DFT results

SCAN gives a Te substitutional on As (Te_As) (site 2 of 3) in monoclinic ordered AlP₀.₅As₀.₅ [Pm] (1 in 6) (remark: doubtful: it includes the strain energy of another functional's geometry) an energy of substitution of 1.50 eV.
PET-OMAD-S (machine-learned potential) gives an Al substitutional on Ir (Al_Ir) in tetragonal IrO₂ [P4₂/mnm] (1 in 8) an energy of substitution of -5.40 eV.
PBE+D3(BJ) gives Ge substituting for Si (site 2 of 2) in α-Si3N4 [P31c] (1 in 12) (remark: doubtful: it includes the strain energy of another functional's geometry) an energy of substitution of 2.55 eV.
r²SCAN predicts that Ge substituting for Si (5-fold site) in CaIn2Si2 [P2] (1 in 12) (remark: doubtful: it includes the strain energy of another functional's geometry) has an energy of substitution of -0.45 eV.
PET-OMat-S (machine-learned potential) gives a Hf substitutional on Th (Hf_Th) in tetragonal ThCr₂Si₂ [I4/mmm] (1 in 5) an energy of substitution of 0.84 eV.
optB88-vdW predicts that a Se substitutional on S (Se_S) in orthorhombic IrSbS [Pmn2₁] (1 in 8) (remark: doubtful: it includes the strain energy of another functional's geometry) has an energy of substitution of 0.45 eV.
PW91 predicts that an Au substitutional on Ni (Au_Ni) in tetragonal HfNi₂Si₂ [I4/mmm] (1 in 10) (remark: doubtful: it includes the strain energy of another functional's geometry) has an energy of substitution of 1.73 eV.
PBEsol predicts that a Ga substitutional on Cd (Ga_Cd) (site 2 of 3) in rhombohedral ordered Mg₀.₂₅Cd₀.₇₅Te [R3m] (1 in 12) has an energy of substitution of 0.93 eV.
PET-OMat-S+D3(BJ) (machine-learned potential) predicts that B substituting for Si in Si2GeO6 [C2] (1 in 8) has an energy of substitution of 3.55 eV.
r²SCAN predicts that an O substitutional on N (O_N) (site 1 of 5) in orthorhombic YSc₂In₂N₅ [Imm2] (1 in 15) has an energy of substitution of -2.33 eV.
PBE gives a Cr substitutional on Fe (Cr_Fe) in tetragonal SrFeCO₂ [P4/mmm] (1 in 6) an energy of substitution of -1.40 eV.
PBE gives Y substituting for Ca in SrCaF4 [P4/mmm] (1 in 4) an energy of substitution of 1.86 eV.
LDA gives Cd substituting for Mn in CuMnO2 [C2/m] (1 in 9) (remark: not the ground state; doubtful: it includes the strain energy of another functional's geometry) an energy of substitution of 0.80 eV.
PET-OMat-S (machine-learned potential) gives a Cu substitutional on Zn (Cu_Zn) in rock-salt ZnO (1 in 16) an energy of substitution of 1.93 eV.
AM05 predicts that an As substitutional on Ge (As_Ge) (site 2 of 2) in monoclinic SnSi₄C₃Ge₂ [Cm] (1 in 6) (remark: doubtful: it includes the strain energy of another functional's geometry) has an energy of substitution of -0.02 eV.
MACE-MPA-0+D3(BJ) (machine-learned potential) predicts that an In substitutional on Cd (In_Cd) in monoclinic Be₃CdO₄ [Pm] (1 in 4) has an energy of substitution of -0.38 eV.
r²SCAN predicts that an As substitutional on Ge (As_Ge) in rhombohedral ordered NiGe₀.₂₅Si₀.₇₅ [R3] (1 in 4) has an energy of substitution of 0.62 eV.
PBE gives a Hg substitutional on Zn (Hg_Zn) in rhombohedral Ag₃Zn₂ [R3̄m] (1 in 14) an energy of substitution of 0.29 eV.
LDA predicts that a N substitutional on S (N_S) (site 1 of 2) in trigonal ordered MoS₀.₅Se₁.₂₅Te₀.₂₅ [P3m1] (1 in 6) (remark: doubtful: it includes the strain energy of another functional's geometry) has an energy of substitution of 1.59 eV.
r²SCAN gives a Se substitutional on N (Se_N) (next to 3 In and 3 Sc) in triclinic Sc₄In₃N₇ [P1̄] (1 in 14) (remark: doubtful: it includes the strain energy of another functional's geometry) an energy of substitution of 3.14 eV.
PBE predicts that Y substituting for Lu in zircon-type LuPO4 [I41/amd] (1 in 6) has an energy of substitution of -0.19 eV.
MACE-MPA-0 (machine-learned potential) gives an Y substitutional on Th (Y_Th) in tetragonal ThSbTe [P4/nmm] (1 in 8) an energy of substitution of -0.20 eV.
PET-OMAD-S+D3(BJ) (machine-learned potential) gives S substituting for Se (site 3 of 4) in In2TeSe [P1] (1 in 8) an energy of substitution of -0.26 eV.
PET-OMat-S (machine-learned potential) predicts that a Cd substitutional on Al (Cd_Al) (site 2 of 3) in rhombohedral Al₂O₃ [R3̄] (1 in 16) has an energy of substitution of 6.93 eV.